Calculations on the Si-N pair (Si_Hf–N_O) in m-HfO₂ (charge 0, spin 1/2, on the O site with 4 Hf at a mean 2.20 Å, about C1 symmetry, nucleus: Hf with 6 O at 2.01 to 2.30 Å and 1 N at 2.38 Å, 2.38 Å from the atom with the most spin) with PBEsol on HSE06 geometries (remark: this charge is never the stable one; the isotropic part lacks core polarization) yield a Hf-177 isotropic HFCC of -0.68 MHz and an axial part (A∥ − A_iso)/2 of the ¹⁷⁷Hf hyperfine tensor of 1.09 MHz.